Simulation summary

At the PBEsol at r2SCAN's lattice level, an O interstitial complexed with an O interstitial (O(i)–O(i)) in ordered Hf0.5Zr0.5O2 (Pc, No. 7) (polar orthorhombic phase, Hf and Zr in alternate (001) planes, charge +2, at a 3-fold site of O, C1 symmetry, local vibrational mode: the highest of 3, mainly a stretch of O-O) (remark: its lab check passed, but had no case like this; the structure may be metastable in r2SCAN) shows a harmonic frequency calculated in the 96-atom host supercell with one k-point of 932 cm^-1.

At the r2SCAN+rVV10 level, the band of the Si-O stretch of O bonded to Hf and Si (mixed with the Hf-O stretch of O bonded to Hf and Si; one mode per cell) at the reacting site after the step O-HfCl3* + H → O-HfCl2* + HCl (earlier: HfCl4 binds at O-H and loses Cl as HCl) on α-cristobalite SiO2(101) with a single-silanol density of 4.9 nm⁻² (1.6 nm² cell) (remark: such values missed their lab check in r2SCAN+rVV10; the product may have lower forms) shows a harm. freq. of 1040 cm^-1 and a harmonic frequency ω of the deuterated analog (D for H) of 1044 cm^-1.

According to rev-vdW-DF2, the band of the rock of CH3 bonded to C (mixed with the Hf-N stretch of N bonded to two C and Hf; rock of CH2 bonded to C and N; the lower in wavenumber of 2 such; one mode per cell) at the reacting site after the step Si-H* + Hf(NEt2)4 → Si-Hf(NEt2)3* + HNEt2 on hydrogen-terminated silicon (100)-(2×1) with one hydrogen atom at each end of every dimer (1.2 nm² cell) (remark: the product may have lower forms) has a harm. freq. of 579 cm^-1.

According to rev-vdW-DF2, the band of the symmetric C-H stretch of CH3 bonded to Si (3 modes per cell) at the reacting site after the step N-H* + SiMe3(NMe2) → N-SiMe3* + HNMe2 on β-Si3N4(10-10) with 4.5 NH2/nm² and 4.5 NH/nm² (1.3 nm² cell) (remark: such values missed their lab check in r2SCAN+rVV10; the product may have lower forms) has an ω_harm (intensity-weighted mean) of 2924 cm^-1.

At the rev-vdW-DF2 level, the band of the bend of OH bonded to two Zn (the higher in wavenumber of 2 such; one mode per cell) at the reacting site after the step O-H* + O-AlMe2* → (O)2AlMe* + CH4 (earlier: AlMe3 monomer binds at O-H and loses Me as CH4) on amorphous InGaZnO4 with 6.9 OH per nm² (1.2 nm² cell) (remark: such values missed their lab check in r2SCAN+rVV10; one small patch, and a learned potential made the glass; the product may have lower forms) shows a harm. freq. of 897 cm^-1.

According to HSE06 at r2SCAN's lattice, Mg at the Hf position complexed with N at the O position (MgHf–NO) in HfO2 (Pca21, No. 29) (charge +3, at a 3-fold site of O, C1 symmetry, local vibrational mode: the 2nd highest of 3, an asymmetric O-N-O stretch) (remark: its lab check passed, but had no case like this) has a harm. freq. of 1381 cm^-1.

According to PBEsol at r2SCAN's lattice, N at the As position complexed with interstitial H (N(As)–H(i)) in GaAs (charge 0, C3v symmetry, local vibrational mode: the 3rd highest of 4, 2-fold degenerate) has a harmonic frequency calculated in the 64-atom host supercell with one k-point of 440 cm^-1.

At the rev-vdW-DF2 level, the band of the skeletal bend at C bonded to three C and Ru (the lower in wavenumber of 2 such; 2 modes per cell) at the reacting site after the step Ru(dmbd)(CO)3 → Ru(dmbd)(CO)2* + CO* (dmbd = 2,3-dimethylbutadiene) on clean (111) surface of aluminum (1.1 nm² cell) (remark: such values missed their lab check in r2SCAN+rVV10; the product may have lower forms) shows an ω_harm (intensity-weighted mean) of 403 cm^-1.